DFT results

crystal; space group; case; functional; farthest excursion of the struck atom (after a recoil of 17.2 eV) [Å]
Ge; Fd-3m; recoiling Ge atom, bonded to 4 Ge, 144-atom cell at 0 K, kicked about 3° off [100], 52° from pointing at a bonded neighbour, on a line that passes 1.9 Å from the Ge atom 1.5 Å ahead; r2SCAN molecular dynamics; 6.13
Si; Fd-3m; struck Si lattice atom, coordination 4 Si, 144-atom box, 0 K, recoil angle ≈3° to [211] and 22° to a PKA-to-neighbor bond vector, impact parameter b = 0.9 Å for Si 2.2 Å ahead; r2SCAN molecular dynamics; 3.01